First-principles data

Within HSE06, the (001) surface of Au4Al (I4/m) (9.5 Å film) is found to have a calculated band gap of 0.00 eV. When bulk Au4Al (cubic) is measured, the band gap is 0 eV (metallic, no gap).
A neutral F vacancy (site 1 of 4) in TlInTiF6 (Cm) (36-atom cell, from the pure elements) was studied in r2SCAN, where its formation energy equals 5.04 eV.
Within SevenNet-0 (machine-learned potential), the Fe-Pt-Ni compound Fe3Pt2Ni5 (No. 123) is found to have a volume per atom of 12.1 Å^3/atom.
Within r2SCAN+D3(BJ), Si substituting for Mo in cubic perovskite BaMoO3 (Pm-3m) (1 in 8) is found to have an electronic density of states near the Fermi level (within about 0.4 eV) of 0.356 states/eV per atom.
Within SevenNet-0 (machine-learned potential), MgGa2Se4 (magnesium gallium selenide) (No. 111) is found to have a volume per atom of 26.3 Å^3/atom.
the Hf-Ir-Cu-Al compound Hf3Ir2CuAl3 (No. 189) was studied in PBEsol, where its volume per atom equals 16.5 Å^3/atom.
Within r2SCAN, phosphorus-site arsenic (site 4 of 4) in In2GaP3 (indium gallium phosphide) (No. 25) (1 in every 12 substituted) is found to have a lattice parameter a of 4.070 angstrom, a unit-cell edge length b of 12.24 angstrom, a length of lattice vector c of 5.776 angstrom, an average nearest-neighbor distance at the 4-coordinate dopant site of 2.594 angstrom and a relative variation of the volume per atom of 0.860 %.
Indium-site phosphorus in TlSe-type InGaTe2 (1 in every 8 substituted) was studied in MS-PBEl (remark: doubtful: the moment doesn't fit the electron count, so bands are partly filled on this k-mesh), where its net μ_spin per cell equals 1.75 Bohr magnetons and its max. atomic spin moment ms equals 0.572 Bohr magnetons.
Within r2SCAN, the (100) face of Cs-K-Au compound CsK2Au2 (No. 36) (film thickness 10.3 Å) is found to have an electronic density of states near the Fermi level (within about 0.2 eV) of 0.508 states/eV per atom.
Within LDA, K2CuIrH6 (potassium copper iridium hydride) (No. 164) is found to have a heat of formation of -0.40 eV atom⁻¹.
A neutral C vacancy (next to 4 Ta and 2 Zr) in ZrTa3C4 (I4/mmm) (32-atom cell, from the pure elements) was studied in r2SCAN+D3(BJ)-ATM+SOC (remark: doubtful: it includes the strain energy of another functional's geometry), where its formation energy equals 1.03 eV.
Within PBEsol+DMFT, gold-site gallium in Fe-Rh-Au compound Fe2RhAu (No. 123) (1 in every 8 substituted) is found to have a maximum PM-phase persistent d-shell moment of 2.657 Bohr magnetons and a max. instantaneous d moment of 2.850 Bohr magnetons.
V4GeSiN2 (No. 187) was studied in r2SCAN+D3(BJ)-ATM+SOC (remark: doubtful: it includes the strain energy of another functional's geometry), where its heat of formation equals -0.84 eV atom⁻¹.
Within r2SCAN+D3(BJ)-ATM, the Ca-Zn-Al compound CaZn4Al2 (No. 139) is found to have a volume per atom of 16.8 Å^3/atom.
The (100) surface of ScNiSn (Pnma) (13.2 Å film) was studied in r2SCAN, where its surface energy σ equals 1.61 J/m^2.
Palladium-site silver in Pd3AuSn2Sb6 (palladium gold tin antimonide) (No. 148) (1 in every 6 substituted) was studied in SevenNet-l3i5 (machine-learned potential), where its ΔE_sub equals 1.27 eV.
A neutral F interstitial in HfSn3S6Se2 (C2/m) (24-atom cell, from the pure elements) was studied in HSE06 (remark: doubtful: it includes the strain energy of another functional's geometry), where its formation energy equals -1.89 eV.
Within HSE06, the (11-20) face of Co-Pd compound Co5Pd3 (No. 156) (film thickness 6.5 Å) (remark: doubtful: the run may have ended in a false, metastable or unconverged electronic or spin state) is found to have an electronic density of states near the Fermi level (within about 0.2 eV) of 0.206 states/eV per atom, a spin polarization near the Fermi level of 18.02 % and a max. atomic spin moment ms of 2.259 Bohr magnetons.
The (100) surface of NaBTiO4 (I-4) (12.3 Å film) was studied in r2SCAN, where its conduction band minimum below the vacuum level equals 3.90 eV.
Within PBEsol, the (001) surface of V3WCr (C2/m) (11.7 Å film) is found to have a surface energy σ of 3.21 J/m^2.
Niobium-site tantalum in YNbN2 (yttrium niobium nitride) (No. 194) (1 in every 8 substituted) was studied in HSEsol (remark: doubtful: the average over energy may be far from the value at the Fermi level itself, and can even change the other way), where its electronic density of states near the Fermi level (within about 0.4 eV) equals 0.011 states/eV per atom.
Within HSE06, Mg3Cd3SSe5 (No. 8) is found to have a calculated largest gap near EF of 2.511 eV and a calculated energy gap between occupied and unoccupied states of 2.511 eV.
A (100)-oriented slab of ZrCo2P2 (zirconium cobalt phosphide) (about 7 Å thick, orientation given in the ordered crystal's axes, with copper in place of the outermost cobalt) was studied in PBEsol, where its electronic density of states near the Fermi level (within about 0.2 eV) equals 0.590 states/eV per atom.
The (001) face of CsAuTe2Se (No. 15) (film thickness 11.4 Å) was studied in LDA, where its conduction band minimum below the vacuum level equals 3.92 eV.